Computed values

We ran r2SCAN+rVV10 with HSE06 band edges on S substituting for Te in cubic zinc telluride (F-43m) (in the growth that favours it most, with chemical potentials relative to the elements of -0.88 eV for S and 0 eV for Te) (remark: the defect may not keep this charge in a larger cell; not checked against measurements) and found that its formation energy in the -1 charge state with the Fermi level at the valence band maximum is 3.24 eV. When Ag substituting for Ga in rhombohedral indium gallium zinc oxide (R3m) (in the growth that favours it most, with chemical potentials relative to the elements of 0 eV for Ag and -3.76 eV for Ga) is calculated with r2SCAN with HSE06 band edges (remark: not checked against measurements), the formation energy in the 0 charge state with the Fermi level at the valence band maximum is 1.98 eV, the formation energy in the -1 charge state with the Fermi level at the valence band maximum is 3.98 eV, the formation energy in the -2 charge state with the Fermi level at the valence band maximum is 7.21 eV and the defect formation energy E^f for a mid-gap Fermi level is 1.98 eV. We ran HSE06 hybrid DFT on W in an interstitial position in B-tantala (with the pure elements as reservoirs) (remark: a lower state may be missing; a hybrid suits this metal reservoir poorly; not checked against measurements) and found that its formation energy in the +5 charge state with the Fermi level at the valence band maximum is -13.58 eV, its formation energy in the +4 charge state with the Fermi level at the valence band maximum is -10.58 eV, its formation energy in the +2 charge state with the Fermi level at the valence band maximum is -4.05 eV, its formation energy in the +1 charge state with the Fermi level at the valence band maximum is -0.42 eV and its formation energy in the 0 charge state with the Fermi level at the valence band maximum is 3.39 eV. We ran r2SCAN+rVV10 with HSE06 band edges on Gd substituting for B in h-boron nitride (P63/mmc) (in the growth that favours it most, with chemical potentials relative to the elements of -2.83 eV for Gd and -1.77 eV for B) (remark: not converged with the cell's size; an unsure finite-size correction; the guest's 4f shell is frozen; not checked against measurements) and found that its formation energy in the +2 charge state with the Fermi level at the valence band maximum is 3.89 eV. When interstitial Al in Si2ON2 (Cmc21) (in the growth that favours it most, with chemical potentials relative to the elements of -1.27 eV for Al) is calculated with r2SCAN with HSE06 band edges (remark: a lower state may be missing; the guest may have taken a host atom's site; not checked against measurements), the formation energy in the 0 charge state with the Fermi level at the valence band maximum is 5.79 eV and the formation energy in the -1 charge state with the Fermi level at the valence band maximum is 10.40 eV. When N in an interstitial position in monoclinic boron carbide (Cm) (in the growth that favours it most, with chemical potentials relative to the elements of -2.59 eV for N) is calculated with r2SCAN with HSE06 band edges (remark: a lower state may be missing; not checked against measurements), the formation energy in the +1 charge state with the Fermi level at the valence band maximum is 4.36 eV, the formation energy in the 0 charge state with the Fermi level at the valence band maximum is 4.35 eV, the formation energy in the -1 charge state with the Fermi level at the valence band maximum is 5.67 eV, the formation energy in the -2 charge state with the Fermi level at the valence band maximum is 10.29 eV and the defect formation energy E^f for a mid-gap Fermi level is 3.78 eV. We ran r2SCAN+rVV10 with HSE06 band edges on B substituting for Mo in rhombohedral molybdenum disulphide (in the growth that favours it most, with chemical potentials relative to the elements of -0.75 eV for B and -2.38 eV for Mo) (remark: an unsure finite-size correction; not checked against measurements) and found that its formation energy in the -3 charge state with the Fermi level at the valence band maximum is 6.69 eV. We ran r2SCAN with HSE06 band edges on Ar in an interstitial position in cubic carbon (Fd-3m) (in the growth that favours it most, with chemical potentials relative to the elements of 0 eV for Ar) (remark: a lower state may be missing; an unsure finite-size correction; not checked against measurements) and found that its formation energy in the +2 charge state with the Fermi level at the valence band maximum is 25.33 eV. When Sn on Te's site in 2H-MoTe2 (P63/mmc) (in the growth that favours it most, with chemical potentials relative to the elements of -0.21 eV for Sn and -0.35 eV for Te) is calculated with r2SCAN+rVV10 with HSE06 band edges (remark: the defect may not keep this charge in a larger cell; not checked against measurements), the formation energy in the +2 charge state with the Fermi level at the valence band maximum is 2.35 eV. We ran r2SCAN+rVV10 with HSE06 band edges on I on Te's site in trigonal Te (P3121) (in the growth that favours it most, with chemical potentials relative to the elements of -1.06 eV for I and 0 eV for Te) (remark: an unsure finite-size correction; not checked against measurements) and found that its formation energy in the +1 charge state with the Fermi level at the valence band maximum is 1.09 eV, its formation energy in the -1 charge state with the Fermi level at the valence band maximum is 2.60 eV and its defect formation energy E^f for a mid-gap Fermi level is 1.40 eV. We ran r2SCAN+rVV10 with HSE06 band edges on Mg substituting for Ge in alpha-germanium monoselenide (Pnma) (in the growth that favours it most, with chemical potentials relative to the elements of -2.57 eV for Mg and 0 eV for Ge) (remark: not checked against measurements) and found that its formation energy in the 0 charge state with the Fermi level at the valence band maximum is 0.96 eV, its formation energy in the -2 charge state with the Fermi level at the valence band maximum is 3.65 eV and its defect formation energy E^f for a mid-gap Fermi level is 0.96 eV. We ran r2SCAN with HSE06 band edges on Si substituting for Zr in orthorhombic zirconium dioxide (Pca21) (in the growth that favours it most, with chemical potentials relative to the elements of -7.16 eV for Si and -8.99 eV for Zr) (remark: not checked against measurements) and found that its formation energy in the 0 charge state with the Fermi level at the valence band maximum is 2.77 eV, its formation energy in the -1 charge state with the Fermi level at the valence band maximum is 7.56 eV, its formation energy in the -2 charge state with the Fermi level at the valence band maximum is 12.50 eV and its defect formation energy E^f for a mid-gap Fermi level is 2.77 eV. When N in an interstitial position in cubic calcium fluoride (Fm-3m) (with the pure elements as reservoirs) is calculated with HSE06 hybrid DFT (remark: a lower state may be missing; not checked against measurements), the formation energy in the -1 charge state with the Fermi level at the valence band maximum is 12.07 eV and the formation energy in the -2 charge state with the Fermi level at the valence band maximum is 18.32 eV. We ran r2SCAN with HSE06 band edges on N in an interstitial position in α-gallium(III) oxide (in the growth that favours it most, with chemical potentials relative to the elements of -1.03 eV for N) (remark: a lower state may be missing; not checked against measurements) and found that its formation energy in the +2 charge state with the Fermi level at the valence band maximum is 2.45 eV, its formation energy in the +1 charge state with the Fermi level at the valence band maximum is 4.51 eV, its formation energy in the 0 charge state with the Fermi level at the valence band maximum is 6.87 eV, its formation energy in the -1 charge state with the Fermi level at the valence band maximum is 10.17 eV, its formation energy in the -2 charge state with the Fermi level at the valence band maximum is 15.74 eV and its formation energy in the -3 charge state with the Fermi level at the valence band maximum is 19.63 eV. When interstitial Si in monoclinic As2Se3 (P21/c) (in the growth that favours it most, with chemical potentials relative to the elements of -1.05 eV for Si) is calculated with r2SCAN+rVV10 with HSE06 band edges (remark: a lower state may be missing; an unsure finite-size correction; not checked against measurements), the formation energy in the +4 charge state with the Fermi level at the valence band maximum is 0.88 eV. We ran r2SCAN with HSE06 band edges on B in an interstitial position in wurtzite beryllia (P63mc) (in the growth that favours it most, with chemical potentials relative to the elements of 0 eV for B) (remark: a lower state may be missing; not checked against measurements) and found that its formation energy in the +2 charge state with the Fermi level at the valence band maximum is -1.01 eV, its formation energy in the +1 charge state with the Fermi level at the valence band maximum is 3.52 eV, its formation energy in the 0 charge state with the Fermi level at the valence band maximum is 8.99 eV, its formation energy in the -1 charge state with the Fermi level at the valence band maximum is 15.84 eV, its formation energy in the -2 charge state with the Fermi level at the valence band maximum is 23.39 eV and its defect formation energy E^f for a mid-gap Fermi level is 8.30 eV.